Calculated properties

When CuEuFTe [P4/nmm] is calculated with B3PW91, the highest spin magnetic moment among all atomic sites is 6.711 μ_B.